Simulation summary

Compound  Space group  System  Theory  Remark  Result
TaNi2Ga  Fm-3m  -  LDA  -  average DOS within approximately ±0.2 eV of the Fermi level 0.524 states/eV per atom; mean magnitude of the group velocity on the Fermi surface 3.752 10⁵ m/s
AuSn₂Sb  #160  -  PBEsol  -  elastic stiffness c13 62.44 GPa; elastic stiffness c33 90.71 GPa; elastic stiffness c44 22.98 GPa; Drude plasma energy ħω_p averaged over directions 7.151 eV; in-plane Drude plasma frequency 6.024 eV; ωp ∥ c 8.990 eV
BaRh₂GeAs  #107  +1.5% (001) biaxial strain  HSE06  without LO-TO splitting  highest-frequency Γ mode without LO–TO splitting 256 cm⁻¹
Ca₂GdO₃  #164  -  MACE-MPA-0 (machine-learned potential)  not the ground state  cell volume per atom 14.8 Å^3/atom
L12 FePd₃  -  at a pressure of 10 GPa  MEAM (force field)  without LO-TO splitting  highest-frequency Γ mode without LO–TO splitting 226 cm⁻¹
InGeCrF₆  #143  -  r²SCAN+rVV10  doubtful  cell volume per atom 15.9 Å^3/atom
Ti₈Fe₂ZnCd  #139  -  PBEsol  -  bulk modulus 135 GPa
LaTi2In3  P4/mmm  -  PBEsol  -  magnetic moment 0.09 μ_B/atom